Crystal	Symmetry	Case	Method	Remark	Specific surface energy [J m-2]
SbTeBr	Pnma, orthorhombic	(103) surface plane	r2SCAN+rVV10	perhaps lowered by a distortion	0.26
Sn4Pd5Co2Sc4	P-42m, tetragonal	(100) surface plane	r2SCAN meta-GGA	-	1.45
AgGaAl2	R-3m	(01-12) surface	r2SCAN meta-GGA	-	0.81
Mn2Ba2O5	C2, monoclinic	(112) surface plane	r2SCAN meta-GGA	may be polar	1.00
WTaFeMnSr2Ba2O12	P-4, tetragonal	(101) surface plane	r2SCAN meta-GGA	-	1.08
Co2NiB2	Cmmm	(101) surface	r2SCAN meta-GGA	-	2.14
Au3Os5W12Ta12	Im-3, cubic	(110) surface plane	r2SCAN meta-GGA	-	3.15
AlPtTiLi	F-43m, cubic	(110) surface plane	r2SCAN meta-GGA	-	2.06
Zn2PtSc3	P-3m1, trigonal	(0001) surface plane	r2SCAN meta-GGA	-	1.39
TiCo2Be	P4/mmm	(101) surface	r2SCAN meta-GGA	-	2.71
Ga2Ni4Ca	P4_2/mnm, tetragonal	(210) surface plane, no spin	r2SCAN meta-GGA	-	1.44
Ti3BO	R-3m, rhombohedral	(0001) surface plane	r2SCAN meta-GGA	-	1.69
PbMgCa	P4/nmm, tetragonal	(001) surface plane	r2SCAN meta-GGA	-	0.45
FeNaO2	P31c, trigonal	(10-11) surface plane	r2SCAN meta-GGA	may be polar	0.80
olivine-type Al2BeO4	-	(201) surface plane	r2SCAN meta-GGA	-	2.04
Pt2Ni2Fe	Cmmm, orthorhombic	(110) surface plane	r2SCAN meta-GGA	-	2.31
CrPbO4	P2_1/c, monoclinic	(010) surface plane, no spin	r2SCAN+rVV10	-	0.46
Ba2Sb2Te5	P2_1, monoclinic	(101) surface plane	r2SCAN meta-GGA	may be polar	0.34
W3Mn11N14	C2, monoclinic	(100) surface plane	r2SCAN meta-GGA	-	1.98
AuCoO2	R-3m, rhombohedral	(01-12) surface plane, no spin	r2SCAN meta-GGA	-	1.24
BiBaCs	Pnma, orthorhombic	(001) surface plane	r2SCAN+rVV10	-	0.41
V4CP2	P-62m, hexagonal	(10-10) surface plane	r2SCAN meta-GGA	-	2.27
NiCrGd2Si4	Pmmn, orthorhombic	(100) surface plane	r2SCAN meta-GGA	-	1.68
MoMn2F7	C222_1, orthorhombic	(111) surface plane	r2SCAN+U	may be polar	0.65
Co2Mn3SiO10(OH)2	P2/m	(30-1) surface	r2SCAN+rVV10	-	1.34
Mg6SbAs3	Ia-3	(111) surface	r2SCAN meta-GGA	-	0.52
Hg4Po3Te	Pm	(010) surface	r2SCAN+rVV10	-	0.17
TlLiBr4	P2_1/c, monoclinic	(100) surface plane	r2SCAN+rVV10	-	0.18
WIr2O6	P4_2/mnm, tetragonal	(210) surface plane	r2SCAN meta-GGA	-	1.70
GaMn3NbHf	P6_3mc, hexagonal	(11-20) surface plane	r2SCAN meta-GGA	-	2.06
NbV3Cr4Al4	P-3m1	(0001) surface	r2SCAN meta-GGA	-	2.23
Ag2BaTe2O8	C2, monoclinic	(001) surface plane	r2SCAN meta-GGA	perhaps lowered by a distortion	0.53